DFT results

Au2CdBaAs2 (#164) by LDA → density of states within about 0.2 eV of the Fermi level 0.331 states/eV per atom
Ti2TaSiGe5 (C2) by HSE06 → density of states within about 0.2 eV of the Fermi level 0.250 states/eV per atom
Hf6P2As (#189) by HISS+SOC → density of states within about 0.2 eV of the Fermi level 0.474 states/eV per atom
Fe4EuCaSi4 (#65) by r²SCAN (remark: doubtful: it relaxed to a cell whose proportions differ from the given one's by over 8%) → density of states within about 0.2 eV of the Fermi level 0.657 states/eV per atom, spin polarisation near the Fermi level 51.06 %, largest spin moment on one atom 6.653 μB